MnV2Te3 (space group P-3m1, no. 164) was studied in r2SCAN meta-GGA, where its mean atomic volume equals 24.1 Å3/atom. Within r²SCAN+rVV10, PtSe (space group P42/mmc, no. 131) is found to have a calculated density of 10.66 g/cm3, an energy relative to competing phases of 49 meV/atom and a cohesive energy per atom of 4.75 eV per atom. Within GGA-PBE, IrSbTe (space group Pca21, no. 29) is found to have a calculated density of 10.75 g/cm3, an energy relative to competing phases of -77 meV/atom and a cohesive energy per atom of 4.54 eV per atom. When IrSbTe (pyrite type, P213) is measured, the density is 11.2 g/cm³ (298 K, ordered, X-ray density). LuAgS2 (space group R-3m, no. 166) was studied in HSEsol, where its net magnetization equals 0.00 μB per atom.